| Formula | Symmetry | System | Theory | Remark | Result |
|---|---|---|---|---|---|
| wurtzite gallium mononitride | - | F_{i}-H_{i} complex, net magnetization 1 μB (q = +1), 0 μB (q = 0), metastable geometry for q = 0 | HSE06 | the same atoms are lower as another defect; from an extrapolated curve; such values missed their lab check | reorganization energy in charge state +1, from the optimized geometry of charge state 0 1.47 eV; Huang–Rhys factor in charge state +1, starting from the geometry of charge state 0 38 |
| O vacancy near the a-Al2O3/SnO(001) interface | - | within amorphous Al2O3 at 1.5 Å from interface 2, bonded neighbors of site: 3 Al, E_F − E_V(SnO) = 0, vs. molecular O2 | HSE06+D3(BJ) | one site in one model; a lower structure may be missing; not checked against measurements | formation energy of the defect with charge q = +2 7.25 eV |
| amorphous GaZnO_x (Ga/Zn = 1/1) | - | Ga atom (bonded to 4 O; 3.25 Å from the defect) at interstitial H (charge -1; as H on metal; nearest metals Zn at 1.6 Å, Zn at 1.7 Å, Ga at 2.8 Å, Ga at 3.3 Å and Zn at 3.4 Å) | r²SCAN | not checked against measurements; a learned potential made the glass; usually not the lowest form at this charge; includes a lasting rearrangement of the glass; without the cell's charged background, about 0.2 eV higher per unit of positive charge; with the core hole its sign may differ | initial-state ΔBE(Ga 1s) vs. the Ga mean in the defect-free film -0.38 eV; Ga 1s binding energy shift in the initial-state approximation, relative to the same atom without the defect -0.17 eV |
| amorphous InZnO_x (In/Zn = 1/2) | - | O atom (bonded to 2 In and 2 Zn; 3.59 Å from the defect) at interstitial H (charge -1; as H on metal; nearest metals Zn at 1.7 Å, Zn at 1.7 Å, Zn at 2.6 Å, Zn at 2.7 Å and Zn at 2.9 Å) | HSE06 on r2SCAN geometries | such values missed their lab check; a learned potential made the glass; usually not the lowest form at this charge; includes a lasting rearrangement of the glass; the sign means little, as η is near 1 | ¹⁷O QCC (C_Q) 1.95 MHz |
| bare Co(0001) | - | W atom (bonded to 6 F, and to Co of the surface) of intact adsorbed WF6, coverage 1.19 per nm² | RPBE ΔSCF on r2SCAN+rVV10 geometries | not checked against measurements; partly dissociated, with a bond stretched by over 18%; about the mean of a spin-split line; less sure for a transition metal in a compound | W 4f7/2 BE shift from W with 6 bonded F neighbors in WF6 vapor (WF of the adsorbate-free surface added) -6.50 eV |
| isolated system of one neutral hafnium atom and one neutral mercury atom | - | lowest-energy state found, with respect to the isolated atoms | scalar-relativistic r2SCAN | not checked against measurements; lacks spin-orbit coupling, which matters here | interaction energy ΔE_int at 1.8 Å 11.04 eV; interaction energy ΔE_int at 2 Å 4.830 eV; interaction energy ΔE_int at 2.2 Å 1.801 eV; interaction energy ΔE_int at 2.4 Å 0.425 eV; interaction energy ΔE_int at 2.6 Å -0.148 eV; interaction energy ΔE_int at 2.8 Å -0.337 eV |
| gas-phase oxidative addition of H2O to Mo(C6H6)(CO)2 to form MoH(C6H6)(OH)(CO)2 | - | - | r2SCAN-D4//ωB97X-D3(BJ) | the same calculation in ωB97M-V missed its lab check on transition metals' reaction enthalpies; the path may end in a higher isomer of the product | H(products) − H(reactants) at 298 K -58.9 kJ mol⁻¹ |
| gaseous HfCl2(NH3) | - | name: amminedichlorohafnium | binary-encounter-Bethe (BEB) theory on G0W0 levels//ωB97X-D3(BJ) | not checked against measurements; spin-contaminated | total electron-impact ionization cross section at 8 eV 0.815 Å²; total electron-impact ionization cross section at 10 eV 1.71 Å²; total electron-impact ionization cross section at 12 eV 2.60 Å²; total electron-impact ionization cross section at 15 eV 5.20 Å²; total electron-impact ionization cross section at 20 eV 8.83 Å²; total electron-impact ionization cross section at 30 eV 13.3 Å² |
| dimerized Ge(100)-(2×1) with one terminal Ge-H bond per dimer atom | - | etch step (*Ge)2(*GeH)Ge(NH2) + HCl(g) → (*Ge)2GeCl(NH2) + *GeH2 (HCl breaking the Ge-Ge dimer bond), cell area 1.28 nm² | rev-vdW-DF2//r2SCAN+rVV10 | not checked against measurements | energy of reaction (infinitely separated reactants to product) -0.63 eV |
| gaseous W(CH3CH(CH3)O)Br4 | - | - | ωB97M-V//ωB97X-D3(BJ) | - | multiplicity of the electronic ground state 2 |
| In2O3 with an amorphous structure | - | O atom (bonded to 4 In; 3.28 Å from the defect) at interstitial H (charge -1; as a hydroxyl; nearest metals In at 2.6 Å, In at 2.7 Å, In at 2.9 Å, In at 3.2 Å and In at 3.2 Å) | r²SCAN | such values missed their lab check; a learned potential made the glass; metals trap two of the electrons, and in HSE06 such forms are almost never as stable as charge +1; includes a lasting rearrangement of the glass | ¹⁷O QCC (C_Q) 2.12 MHz; EFG asymmetry parameter η 0.03 |
| zincblende gallium monophosphide | - | Cr_{Ga} defect, charge 0, spin 3/2, about C3v symmetry, nucleus: P with 4 Ga at 2.36 to 2.37 Å, 5.93 Å from the atom with the most spin, mean of 6 alike | r2SCAN on HSE06 geometries | - | local spin population from Voronoi analysis -0.011 electrons |
| titanium disilicide (TiSi2) | Cmcm, No. 63 | interstitial molybdenum diffusion, a < c < b | r²SCAN | - | magnetic moment of Mo at the transition state 0 Bohr magnetons; V_rel (saddle point) 27.9 Å³; shortest Mo-Si interatomic distance at the saddle point 2.32 Å; shortest Mo-Ti interatomic distance at the saddle point 2.63 Å |
| Ni atom dissolved interstitially in amorphous WO3 | - | +2 charge state, average over supercells | r2SCAN+rVV10 on r2SCAN geometries | not checked against measurements; a learned potential made the glass | barrier for 10 Å migration out of its deepest site 2.00 eV |
| H-free amorphous silicon oxycarbide with 9 at.% C (Si42C10O64 model) | - | reaction Si-O + H2S → Si-SH + H-O of one molecule with one Si-O bond, one bond chosen for a low TS, 1.68 Å long, coordination 3 O + 1 C at the attacked Si and 2 Si at the leaving O, angle at that O 125° | r2SCAN+rVV10 | barely checked against measurements; the glass is a bond-switching model; probably about 0.2 eV too low, to judge by coupled cluster on molecules | ΔE‡ (relative to the separated gas molecule and glass) 0.45 eV; E_a (from the molecule's lowest state next to the bond) 0.94 eV |
| monoclinic hafnium(IV) oxide | - | Mg_{Hf}-Y_{Hf} complex, charge 0, spin 1/2, about C1 symmetry, nucleus: Hf with 7 O at 2.05 to 2.29 Å, 2.29 Å from the atom with the most spin | PBEsol on HSE06 geometries | the isotropic part lacks core polarization | A_iso(¹⁷⁷Hf) -7.22 MHz; dipolar ¹⁷⁷Hf hyperfine coupling constant T (A∥ = a_iso + 2T) 0.34 MHz |
| diffusion of the pair of substitutional P and a vacancy on Al sites in bulk CsCl-type RhAl | - | - | r²SCAN | not checked against measurements | migration barrier E_m 2.43 eV |
| diamond (carbon) | - | Al_{C}-H_{i} complex, net spin moment: 1 μB for charge -1, 0 μB for charge -2 | DD-r2SCAN | the pair isn't bound at some charges; such values missed their lab check | 0 K emission peak width (FWHM) for capture of a VBM hole by the -2 charge state 0.27 eV |
| perovskite SrZrO3 with 1 Sr substituting for Zr and 1 O vacancy per 8 formula units | - | lowest-energy configuration found, zero stress, space group P1, pseudocubic axes with a ≤ b ≤ c | PBEsol on r2SCAN+rVV10 geometries | not checked against measurements | average a-axis dynamical effective charge of oxygen -2.65 e; mean O BEC along b -2.69 e; avg. O Born effective charge (BEC, cc component) -2.69 e |
| initially clean buckled-dimer Si(100)-p(2×2) with 10.2 Cl atoms added per nm² | - | one impact of a neutral 25 eV H atom, perpendicular incidence, target point 0.1 Å from the highest Si, line 1.85 Å from Cl lying 1.0 Å above the top and 0.10 Å from Si lying at the top, substrate at 0 K, snapshot at the projectile's force maximum | r²SCAN | not checked against measurements; the pseudopotentials make the closest collision's repulsion too low; one trajectory, not a mean | potential energy relative to the slab at rest and the projectile at infinity 23.39 eV |
| bare (-111) surface of monoclinic ZrO2 | - | O atom (bonded to H and C, and to Zr of the surface; donating an H bond to O) of intact adsorbed EtCOOH, surface coverage 0.75 nm⁻² | HSE06 ΔSCF on r2SCAN+rVV10 geometries | its lab check passed, but had no case like this; at best metastable, as a reacted form is lower; a bond of the surface opens | O 1s core ionization energy (relative to the vacuum level of the surface with no adsorbate, calibrated using one experimental peak) 537.58 eV; O 1s chemical shift referenced to the substrate's own O 1s line 2.40 eV |
| (10-14) surface of CoCl2 with one extra CoCl2 unit | - | ligand transfer Cl* + Al(CH3)3 → CH3* + AlCl(CH3)2, which hands CH3 to the added Co atom (originally bonded to 4 Cl), 1.49 nm² supercell | r2SCAN+rVV10 | - | ZPVE correction to the adsorption energy before reaction 0.08 eV; zero-point correction to ΔE_r, non-interacting reactants to non-interacting products 0.02 eV |
| amorphous In-Ga oxide (In:Ga = 1:2) | - | O atom (neighbours Ga at 1.82 Å (which has 4 O), Ga at 1.83 Å (4 O), In at 2.55 Å (5 O); 2.4 Å from the defect) at interstitial H (charge -1; as H on metal; nearest metals Ga at 1.8 Å, In at 2.0 Å, In at 2.1 Å, Ga at 3.0 Å and Ga at 3.6 Å) | r²SCAN | such values missed their lab check; a learned potential made the glass; usually not the lowest form at this charge | ¹⁷O QCC (C_Q) 6.21 MHz; EFG asymmetry parameter η 0.48 |
| Si2N2O | Cmc21 | Al on Si's site next to F on O's site, charge -1, spin 1/2, about C1 symmetry, nucleus: N with 3 Si at 1.71 to 1.78 Å, 1.78 Å from the atom with the most spin | r2SCAN on HSE06 geometries | this charge is never the stable one; in a test radical the isotropic part was over 25% off the all-electron value | isotropic part of the nitrogen-14 hyperfine tensor 54.7 MHz; dipolar hyperfine coupling T of ¹⁴N (A∥ = A_iso + 2T) 4.74 MHz |